Simulation summary

Formula, System, Theory, Remark, Result
a-InGaZnO (In:Ga:Zn = 5:1:3), "O atom (neighbours In at 2.08 Å (which has 5 O), In at 2.16 Å (6 O), In at 2.19 Å (5 O), In at 2.33 Å (6 O); 2.54 Å from the defect) at an O vacancy (charge 0; the missing O was bonded to 3 In and 1 Zn; nearest metals Zn at 1.6 Å, In at 2.0 Å, In at 2.2 Å, In at 2.4 Å and In at 3.6 Å)", DFT-r2SCAN, not checked against measurements; a learned potential made the glass; it may ionize in a larger cell; with the core hole its sign may differ, "initial-state contribution to the O 1s binding energy shift from the average over O atoms in the defect-free film 0.21 eV; O 1s binding energy shift in the initial-state approximation, relative to the same atom without the defect 0.42 eV"
As substituting for Si at the coincidence interface of tetragonal WSi2(110) with Si-terminated 3C-SiC(111), "one solute per 0.71 nm² of interface, lattice-matched at 4:9 surface cells with a 0.2° twist, mismatch strain of -1.7% and -2.5% taken up by SiC", RPBE, "not checked against measurements; an idealized interface, with no sites tried inside the SiC", "ΔE_seg for the lowest-energy segregation site, bulk WSi2 substitutional reference (negative = attractive) -1.24 eV"
aqueous Si–O cleavage intermediate of Si(OSiH3)2(OH)-OSiH3 (cluster model for SiO2) with H2PO4⁻ as the attacking species, "3 further explicit waters, etchant at 1 mol/L, associative path; at this point: adduct", ωB97M-V/SMD//B3LYP-D4, -, Si-O WBO (bond to leaving group) 0.67; IAO partial charge of the central Si 1.86 e; net atomic charge of the leaving O from IAO population analysis -1.01 e
an isolated pair of neutral Mo and Cd atoms, "lowest electronic state found, relative to the separate atoms", scalar-relativistic ωB97M-V, not checked against measurements, potential energy of interaction with the atoms 0.35 Å apart 8080.7 eV; potential energy of interaction with the atoms 0.4 Å apart 5549.3 eV; potential energy of interaction with the atoms 0.45 Å apart 3946.7 eV; potential energy of interaction with the atoms 0.5 Å apart 2907.5 eV; potential energy of interaction with the atoms 0.6 Å apart 1671.6 eV; potential energy of interaction with the atoms 0.7 Å apart 982.5 eV